CaRh<sub>3</sub>Si<sub>2</sub> (space group Imma), neutral Ca-site vacancy (VCa), under calcium-rich conditions
functional: r2SCAN
defect formation energy: 3.93 eV

TmLu3Al8 (space group Pmmm)
functional: r2SCAN
remark: 4f moments left out
magnetic moment per atom: 0.00 μB/atom

ZnGe2F6 (space group Pmn21)
functional: r²SCAN+rVV10
magnetic moment per atom: 0.00 μB/atom

SnO (tin monoxide) (space group P6<sub>3</sub>mc)
functional: HSE06
computed band gap: 1.92 eV
observed: SnO (P4/nmm): band gap 0.7 eV (indirect, optical absorption)

CuBe2GaTe4 (space group I-4)
functional: r²SCAN+rVV10
calculated density: 5.60 g/cm3
energy above the lowest-energy combination of other phases: 13 meV/atom
crystal binding energy relative to isolated atoms: 3.50 eV atom⁻¹

LiMgHf<sub>2</sub>B<sub>6</sub> (space group P2<sub>1</sub>/m)
functional: r2SCAN
magnetic moment per atom: 0.00 μB/atom

YMg<sub>16</sub>Si<sub>7</sub>O<sub>31</sub>F (space group R3m)
functional: r²SCAN0
mean atomic volume: 9.6 Å3/atom

Pd<sub>4</sub>GaAl<sub>4</sub>(0001) surface (space group R-3m), slab: large
functional: RPBE
E<sub>ad</sub> of O using RPBE: 0.50 eV

Nb<sub>3</sub>SiC (space group Cmcm)
functional: r2SCAN
rigidity modulus: 124 GPa
E: 316 GPa

Bi<sub>8</sub>Cu<sub>7</sub>RuO<sub>8</sub>Se<sub>8</sub> (space group P-4m2)
functional: r2SCAN
remark: the magnetic order is undecided
magnetic moment per atom: 0.09 μB/atom

PtCuZn<sub>2</sub>(213) surface (space group I4/mmm)
functional: r²SCAN+rVV10
surface energy: 1.68 J/m²

Ge<sub>3</sub>I<sub>4</sub>Br<sub>2</sub> (space group C2/m)
functional: HSE06
computed direct band gap: 2.63 eV